First-principles data

## interface between Ta(110) and LaAlO3(11−20)
r²SCAN+rVV10 with HSE06 band edges results
electron barrier: 1.15 eV

## hexagonal Zr(0001)/trigonal HfS2(0001) stack
r²SCAN+rVV10 with HSE06 band edges results
remark: this method failed a lab check: a barrier's change between two metals on one substrate
electron barrier: 0.233 eV
hole barrier: 1.61 eV

## trigonal Sc2C(0001)/cubic CaO(100) stack
r²SCAN+rVV10 with HSE06 band edges results
remark: this method failed a lab check: a barrier's change between two metals on one substrate
electron barrier: 0.861 eV
hole barrier: 4.45 eV

## L12 ScRh3(111)/hexagonal AlN(11-20) stack
r²SCAN+rVV10 with HSE06 band edges results
remark: this method failed a lab check: a barrier's change between two metals on one substrate
electron barrier: 3.05 eV
hole barrier: 2.60 eV

## 1T-PdTe2(0001)/tetragonal PbTiO3(100) stack
r²SCAN+rVV10 with HSE06 band edges results
remark: this method failed a lab check: a barrier's change between two metals on one substrate
electron barrier: 1.58 eV
hole barrier: 1.27 eV

## fcc Ni(110)/cubic CdSe(110) stack
r²SCAN+rVV10 with HSE06 band edges results
remark: this method failed a lab check: a barrier's change between two metals on one substrate
electron barrier: -0.268 eV
hole barrier: 1.66 eV

## Pnnm NiSb2(110) on I-42d CuAlTe2(110)
r²SCAN+rVV10 with HSE06 band edges results
remark: this method failed a lab check: a barrier's change between two metals on one substrate
electron barrier: 1.38 eV
hole barrier: 0.734 eV

## tetragonal MnIr(112)/cubic LiBr(100) stack, fit 3
r²SCAN+rVV10 with HSE06 band edges results
remark: this method failed a lab check: a barrier's change between two metals on one substrate
electron barrier: 2.71 eV
hole barrier: 3.42 eV

## monoclinic NbSb2(10-1)/trigonal HfSe2(0001) stack
r²SCAN+rVV10 with HSE06 band edges results
remark: this method failed a lab check: a barrier's change between two metals on one substrate
electron barrier: 0.254 eV
hole barrier: 0.745 eV

## P-3m1 PdTe2(0001) on F-43m AlSb(110)
r²SCAN+rVV10 with HSE06 band edges results
remark: this method failed a lab check: a barrier's change between two metals on one substrate
electron barrier: 1.04 eV
hole barrier: 0.519 eV

## cubic V3Sn(111)/cubic BeS(111)A stack, fit 4
r²SCAN+rVV10 with HSE06 band edges results
remark: this method failed a lab check: a barrier's change between two metals on one substrate
electron barrier: 0.865 eV
hole barrier: 3.21 eV

## hexagonal Co(10-10)/orthorhombic MoO3(100) stack
r²SCAN+rVV10 with HSE06 band edges results
remark: this method failed a lab check: a barrier's change between two metals on one substrate
electron barrier: 0.245 eV
hole barrier: 2.96 eV

## Fm-3m VN(100) on F-43m YPtSb(100)
r²SCAN+rVV10 with HSE06 band edges results
remark: this method failed a lab check: a barrier's change between two metals on one substrate
electron barrier: 0.764 eV
hole barrier: -0.122 eV

## 1T-PdTe2(0001)/rhombohedral GaF3(01-12) stack
r²SCAN+rVV10 with HSE06 band edges results
remark: this method failed a lab check: a barrier's change between two metals on one substrate
electron barrier: 0.289 eV
hole barrier: 7.47 eV

## cubic AuZn(110)/hexagonal BN(0001) stack, fit 2
r²SCAN+rVV10 with HSE06 band edges results
remark: this method failed a lab check: a barrier's change between two metals on one substrate
electron barrier: 3.16 eV
hole barrier: 2.36 eV

## Fm-3m Co2MnSi(110) on Fm-3m NaCl(110)
r²SCAN+rVV10 with HSE06 band edges results
remark: this method failed a lab check: a barrier's change between two metals on one substrate
electron barrier: 2.17 eV
hole barrier: 4.52 eV

## cubic TaIr3(110)/cubic ZnS(110) stack
r²SCAN+rVV10 with HSE06 band edges results
remark: this method failed a lab check: a barrier's change between two metals on one substrate
electron barrier: 1.43 eV
hole barrier: 1.97 eV

## body-centered tetragonal In(001)/cubic BeSe(100) stack
r²SCAN+rVV10 with HSE06 band edges results
remark: this method failed a lab check: a barrier's change between two metals on one substrate
electron barrier: 1.94 eV
hole barrier: 1.40 eV

## MoTe2 monolayer contacted by ZrN(100)
r²SCAN+rVV10 with HSE06 band edges results
remark: this method failed a lab check: a barrier's change between two contacts, against spectra
electron barrier: 0.467 eV
hole barrier: 0.909 eV

## fcc Al(100)/monoclinic HfO2(111) stack
r²SCAN+rVV10 with HSE06 band edges results
remark: this method failed a lab check: a barrier's change between two metals on one substrate
electron barrier: 1.15 eV
hole barrier: 4.51 eV
experimental value: Al on HfO2: Schottky barrier for electrons 2.5 eV (ALD film on (100) Si, internal photoemission)

## Ca on Ga2AsSb(001)
r²SCAN with HSE06 band edges results
remark: this method failed a lab check: a barrier's change between two contacts on one III–V crystal; this method failed a lab check: a barrier's change between two nitrides or other such compounds on Si or Ge
electron barrier: -0.0972 eV
hole barrier: 0.509 eV

## monoclinic CuAl(001)/zinc-blende BeTe(100) stack
r²SCAN+rVV10 with HSE06 band edges results
remark: this method failed a lab check: a barrier's change between two metals on one substrate
electron barrier: 1.87 eV
hole barrier: 0.513 eV

## hexagonal Ho(10-10)/rock-salt MgO(100) stack, fit 2
r²SCAN+rVV10 with HSE06 band edges results
remark: this method failed a lab check: a barrier's change between two metals on one substrate; 4f levels left out
electron barrier: 1.82 eV
hole barrier: 4.88 eV

## L12 Ni3Si(100)/cubic MgS(100) stack
r²SCAN+rVV10 with HSE06 band edges results
remark: this method failed a lab check: a barrier's change between two metals on one substrate
electron barrier: 0.819 eV
hole barrier: 3.02 eV